Calculations on the point defect B_Si in ordered Ge0.25Si0.75 in #115 (at the 1c lattice site of an ordered alloy, surrounded by 4 silicon atoms averaging 2.36 Å from the site) with r2SCAN with HSE06 band edges + a hydrogenic model with r2SCAN's band mass (remark: this method missed its lab check) yield a transition level ε(-/0) measured from the VBM of 0.03 eV and a transition level ε(-/0) measured down from the CBM of 0.90 eV.
Calculations on an adatom of Cu on free-standing monolayer 2H-MoTe2 with rev-vdW-DF2 (remark: the same atoms are lower as another defect; its spin or shape changed in this method; such values missed their lab check) yield a transition level ε(-/0) measured from the VBM of 1.30 eV, a transition level ε(-/0) measured down from the CBM of -0.19 eV and an ε(0/-1) vs. vacuum of -3.78 eV.
With r2SCAN+rVV10, we obtain for a freestanding InSe monolayer with one Se atom replaced by SH (remark: such values missed their lab check) a transition level ε(-/+) measured from the VBM of 1.40 eV, a transition level ε(-/+) measured down from the CBM of 0.67 eV and an ε(+1/-1) vs. vacuum of -4.87 eV.
Calculations on O-site N in amorphous Ga-Zn mixed oxide ([Ga]:[Zn] = 2:1) (on a threefold-coordinated O site with Ga neighbors at 1.86, 1.92 and 2.02 Å in the pristine host) with r2SCAN meta-GGA (remark: a learned potential made the glass; not checked against measurements, and a related check on crystals missed; one site in one model; includes a lasting rearrangement of the glass) yield a transition level ε(-/+) measured from the VBM of 0.29 eV.
Calculations on W-substitutional In in freestanding ML 2H-WSe2 with dielectric-dependent range-separated hybrid r2SCAN (remark: such values missed their lab check) yield a transition level ε(2-/-) measured from the VBM of 2.32 eV, a transition level ε(2-/-) measured down from the CBM of 0.26 eV and an ε(-1/-2) vs. vacuum of -3.45 eV.
Calculations on the point defect Si_Zn in IGZO in #160 with r2SCAN with HSE06 band edges + a hydrogenic model with r2SCAN's band mass (remark: the host's gap may be too narrow) yield a transition level ε(+/2+) measured from the VBM of 2.92 eV, a transition level ε(+/2+) measured down from the CBM of 0.11 eV, a transition level ε(0/+) measured from the VBM of 3.00 eV and a transition level ε(0/+) measured down from the CBM of 0.03 eV.
Calculations on a Si_C-B_C pair in diamond (carbon) (lowest-energy structure taken separately for each charge) with DD-r2SCAN (remark: the pair may not be bound) yield a transition level ε(-/0) measured from the VBM of 1.66 eV, a pressure coefficient of the energy separation from the VBM up to the (0/-1) level of 2 meV/GPa and a d[EC − ε(0/-1)]/dP of 3 meV/GPa.
With HSE06 hybrid DFT, we obtain for the point defect La_Cu in red copper oxide in #224 (remark: spin-orbit coupling matters here, and is left out; a less sure level; less sure for a partly filled d or f shell) a transition level ε(+/2+) measured from the VBM of 1.27 eV and a transition level ε(+/2+) measured down from the CBM of 0.76 eV.
With r2SCAN meta-GGA, we obtain for a V_O-Sn_Hf pair in m-hafnium(IV) oxide (O site with 3 Hf ligands, mean bond length 2.08 Å, net spin moment 0 μB when the charge is +2 and 1 μB when it is +1, metastable geometry at charge +2) (remark: one charge is never the lowest (negative U); this method missed its lab check) a transition level ε(+/2+) measured from the VBM of 2.35 eV and a transition level ε(+/2+) measured down from the CBM of 2.24 eV.
With HSE06 hybrid DFT, we obtain for interstitial Mo in BN in F-43m (remark: a lower state may be missing; not converged with the cell's size; less sure for a partly filled d or f shell; a charge may not be stable; the host's gap may be too narrow; this method missed its lab check) a transition level ε(+/2+) measured from the VBM of 1.70 eV and a transition level ε(+/2+) measured down from the CBM of 4.09 eV.
Calculations on the point defect In_Ge in zinc-blende Ge0.5Si0.5 with DD-RSH-CAM (remark: may be too deep; this method missed its lab check) yield a transition level ε(-/0) measured from the VBM of 0.24 eV and a transition level ε(-/0) measured down from the CBM of 0.77 eV.
With HSE06 hybrid DFT, we obtain for O-site N in amorphous In-Zn mixed oxide ([In]:[Zn] = 5:1) (on a threefold-coordinated O site with In neighbors at 2.04, 2.07 and 2.11 Å in the pristine host) (remark: a learned potential made the glass; not checked against measurements, and a related check on crystals missed; one site in one model) a transition level ε(-/+) measured from the VBM of 1.96 eV.